formula, space group, case, theory, result, observed
manganese zirconium nitride (Mn2ZrN2), #12, -, r2SCAN+rVV10, net magnetization 0.0 μB/atom, -
Ca2(CN2)I2, #12, -, DD-RSH-CAM with spin-orbit coupling, calculated Eg 6.0 eV, -
magnesium vanadium oxide (Mg3VO4), #11, -, DFT-r2SCAN, calculated Eg 1.9 eV, -
MgNbO3F, #7, -, DFT-r2SCAN, ε∞ (r2SCAN) 3.59, -
La2SeS2, Pnma, start: r²SCAN, G₀W₀@r2SCAN, "min. Eg^dir (G0W0, r2SCAN start) 1.80 eV; ΔEg (direct minus fundamental, G0W0 from r²SCAN) 0.00 eV", -
thorium zirconium oxide (ThZrO4), #14, -, DFT-r2SCAN, density 8.14 g/cm³; decomposition energy ΔEd (compound minus competing phases) 52 meV/atom; cohesion energy 7.73 eV/atom, -
intermetallic YbLuMg2, #225, -, DFT-r2SCAN, bulk modulus 39 GPa, -
sodium silver bismuth oxide (Na3AgBi2O6), #5, -, DD-r2SCANH with spin-orbit coupling, difference between the lowest direct and fundamental band gaps (E_dir − Eg) in DD-r2SCANH 0.16 eV, -
CsSCN, #62, -, DFT-HSE06, calculated minimum direct band gap 5.45 eV, -
MgMn2, P63/mmc, -, DFT-r2SCAN, heat of formation 0.0 eV/atom, -
cristobalite-like BPO4, -, -, DFT-PBE, density 2.66 g/cm³; cohesion energy 5.98 eV/atom, density 2.81 g/cm³
Cs3Zn4Sb5O18, P-62c, -, DFT-HSE06, calculated minimum direct band gap 3.75 eV, -